First-principles data

crystal  symmetry  method  remark  energy of mixing from SnS and SnSe in the Cmc21 structure [meV/atom]
ordered SnSe0.25S0.75  P1  PET-OMAD-S (machine-learned potential)  doubtful: it includes the strain energy of another functional's geometry  4.512